Y4BiS2 (Cmcm), (130) surface by r2SCAN => surface formation energy 0.76 J/m2